At the MACE-MPA-0 (machine-learned potential) level, neutral antisite In on the Mg sublattice in orthorhombic MgInBr3 (space group Pnma) (40-atom cell, from the pure elements) shows an energy of formation of 2.63 eV. According to hybrid DFT (HSE06), a neutral missing Pb atom (site 2 of 6) in monoclinic Pb2SSe (space group Cm) (36-atom cell, from the pure elements) (remark: doubtful: it includes the strain energy of another functional's geometry) has an energy of formation of 2.61 eV. At the PET-OMat-S (machine-learned potential) level, a neutral missing Al atom (site 3 of 3) in rhombohedral GaAl3As4 (space group R3m) (under -2% of biaxial strain in the (0001) plane ({111} on the underlying cubic axes), 32-atom cell, from the pure elements) shows an energy of formation of 3.29 eV. According to r2SCAN+rVV10, a neutral missing Be atom (site 1 of 4) in trigonal Be4CdZn3Te8 (space group P3m1) (48-atom cell, from the pure elements) has an energy of formation of 2.09 eV. At the SevenNet-l3i5 (machine-learned potential) level, neutral antisite Mn on the Mg sublattice (next to 1 Bi, 10 Mg and 1 Mn) in hexagonal Mg14MnBi (space group P-6m2) (32-atom cell, from the pure elements) shows an energy of formation of 0.75 eV. At the DFT (PBEsol) level, a neutral missing Cu atom in tetragonal Rh4CuZn3 (space group I4/mmm) (32-atom cell, from the pure elements) shows an energy of formation of 1.76 eV. According to DFT (r2SCAN), a neutral missing Na atom (site 1 of 3) in tetragonal Na2MnSiSe4 (space group P-4) (32-atom cell, from the pure elements) has an energy of formation of 2.65 eV. At the vdW-DF2 level, a neutral missing Al atom (site 1 of 3) in tetragonal Y2Pt3AuAl4 (space group P-4m2) (30-atom cell, from the pure elements) (remark: doubtful: it includes the strain energy of another functional's geometry) shows an energy of formation of 1.30 eV. According to r2SCAN+rVV10, a neutral missing Ca atom (14-fold site) in tetragonal Ca2Ir2GeSi (space group P4mm) (24-atom cell, from the pure elements) has an energy of formation of 2.24 eV. According to r2SCAN+SOC, a neutral C vacancy (next to 4 Hf and 2 Zr) in Hf3ZrC4 (space group Pm-3m) (32-atom cell, from the pure elements) has an energy of formation of 1.59 eV. At the r2SCAN+SOC level, a neutral interstitial H atom in trigonal VNbCSn (space group P-3m1) (32-atom cell, from the pure elements) shows an energy of formation of 0.81 eV. According to r2SCAN+SOC, a neutral missing Sn atom in monoclinic Hf5C3Sn2 (space group C2/m) (30-atom cell, from the pure elements) (remark: doubtful: it includes the strain energy of another functional's geometry) has an energy of formation of 2.55 eV. At the DFT (PBEsol) level, a neutral Se vacancy in HgZnSe2 (space group P-4m2) (32-atom cell, from the pure elements) shows an energy of formation of 1.79 eV. At the hybrid DFT (HSE06) level, a neutral Pt-on-Si antisite in Zr2PtSi2 (space group Immm) (35-atom cell, from the pure elements) (remark: doubtful: it includes the strain energy of another functional's geometry) shows an energy of formation of 0.44 eV. At the PET-OMat-S (machine-learned potential) level, neutral antisite vanadium on the Ni sublattice (next to 8 Ni, 2 Si and 2 V) in tetragonal VNi6Si (space group P4/mmm) (32-atom cell, from the pure elements) shows an energy of formation of 0.46 eV. At the rVV10 level, neutral antisite W on the S sublattice in orthorhombic TaW3S2Se6 (space group Pmm2) (24-atom cell, from the pure elements) shows an energy of formation of 4.80 eV.